Calculated properties

Compound & Space group & System & Method & Remark & Result \\
\hline
aqueous conversion of [Ti(H2PO4)2(OH)3(H2O)]⁻ (octahedral, singlet, ligand bound by 2 phosphoryl O, protonated at phosphoryl O ×4) to [Ti(HPO4)2(OH)(H2O)2]⁻ (octahedral, singlet, ligand bound by 3 phosphoryl O, protonated at phosphoryl O ×2) & - & balanced by liquid water; ligand, in any protonation state: phosphate & LC-ωPBE-D3(BJ)/SMD//B3LYP-D4 with no outer waters & not checked against measurements & standard Gibbs free energy change at 25 °C 1.1 kJ mol⁻¹ \\
amorphous In-Zn oxide (In:Zn = 2:1) & - & Zn atom (bonded to 5 O at 2.03 to 2.25 Å) (the higher in coupling of 2 such), defect-free, quenched sample 5 & r2SCAN & such values missed their lab check; a learned potential made the glass & ⁶⁷Zn NQCC (C_Q) 20.3 MHz; electric-field-gradient (EFG) asymmetry η 0.58 \\
C2H5* → CH3* + CH2* on Al-terminated Ni2Al3(10-11) & - & - & optB88-vdW//rev-vdW-DF2 & the same calculation in rev-vdW-DF2 missed its lab check & forward activation barrier from the adsorbed reactant 1.93 eV \\
Sc at the Σ17 (530)[001] symmetric tilt grain boundary in bcc Mo & - & substituting on the most compressed Mo site, one solute atom per 0.87 nm² & r2SCAN & this method missed its lab check & solute binding energy relative to a substitutional site in bulk Mo, negative if bound 0.35 eV \\
palladium silicide & P-62m & interstitial carbon (C_i) diffusion, in the slowest direction, within the (001) plane & PBEsol + harmonic transition-state theory on rescaled r2SCAN geometries and vibrations & not checked against measurements; one saddle of the network is mostly a move of host atoms, with an assumed prefactor; one hop wasn't confirmed by a DFT saddle, so a barrier may be higher & common logarithm of the diffusion constant in m² s⁻¹ at 100 °C -25.4; common logarithm of the diffusion constant in m² s⁻¹ at 400 °C -17.1; common logarithm of the diffusion constant in m² s⁻¹ at 800 °C -13.2; effective activation energy of diffusivity, −k_B d(ln D)/d(1/T), at 400 °C 1.38 eV; log₁₀[D₀/(m² s⁻¹)] at 400 °C -6.8 \\
amorphous In-Ga oxide (In:Ga = 1:5) & - & O atom (bonded to 2 Ga at 1.81 to 1.83 Å) (the lower in coupling of 2 such), defect-free, quenched sample 6 & HSE06 on r2SCAN geometries & such values missed their lab check; a learned potential made the glass; the sign means little, as η is near 1 & ¹⁷O NMR quadrupolar coupling parameter C_Q -5.09 MHz \\
gaseous Co(CF3)(CO)3 & - & name: tricarbonyl(trifluoromethyl)cobalt & binary-encounter-Bethe (BEB) theory on G0W0 levels//ωB97X-D3(BJ) & not checked against measurements; a ground state's spin is unsure & Maxwellian electron-impact ionization rate coefficient at T_e = 2 eV 3e-16 m³/s; Maxwellian electron-impact ionization rate coefficient at T_e = 3 eV 2.2e-15 m³/s; Maxwellian electron-impact ionization rate coefficient at T_e = 5 eV 1.5e-14 m³/s; Maxwellian electron-impact ionization rate coefficient at T_e = 10 eV 9e-14 m³/s \\
amorphous mixed oxide of indium, gallium and zinc in the atomic proportions 1:3:2 & - & metal with a share of the trapped electrons at interstitial H (charge -1; with two electrons trapped on metals) & HSE06 on r2SCAN geometries & such values missed their lab check; a learned potential made the glass; some sites include a lasting rearrangement of the glass; most sites are probably less stable than at charge +1 & ⁷¹Ga nuclear quadrupole coupling constant C_Q (largest absolute value, 20 sites with Ga in that position) 43.3 MHz; 1σ spread in the absolute ⁷¹Ga quadrupole coupling constant C_Q across 20 sites where the atom is Ga 8.3 MHz \\